Q: What does r2SCAN+rVV10 give for the band of the O-H stretch of hydrogen-bonded OH bonded to Si (one mode per cell) at the reacting site after the step O-HfCl3* + MeOH → O-HfCl2(OMe)* + HCl (earlier: HfCl4 binds at O-H and loses Cl as HCl) on (101)-oriented alpha-cristobalite SiO2 with 4.9 Q3 Si-OH surface sites per nm² (supercell cross-section 1.6 nm²) (remark: such values missed their lab check in r2SCAN+rVV10; the product may have lower forms; rough for a hydrogen-bonded group)?
A: The Morse-corrected vibrational frequency is 3165 cm⁻¹.

Task: estimate the r2SCAN+rVV10 result for the band of the O-H stretch of hydrogen-bonded OH bonded to two Hf (the lower in wavenumber of 2 such; one mode per cell) at the reacting site after the step O-H* + (O)2HfCl2* → (O)3HfCl* + HCl (earlier: HfCl4 binds at O-H and loses Cl as HCl, then the grafted group loses Cl as HCl to another O-H; one surface proton had also moved) on hydroxylated monoclinic HfO2(001), with 7.6 bridging OH per nm² (1.1 nm² cell) (remark: such values missed their lab check in r2SCAN+rVV10; the product may have lower forms; rough for a hydrogen-bonded group).
Answer: Morse-corrected vibrational frequency 2539 cm⁻¹